DFT results

1. Zr3C [R3]: r²SCAN net moment 0.0 μB/atom
2. VRh(112) slab [I4₁/amd, tetragonal]: r²SCAN work function 4.7 eV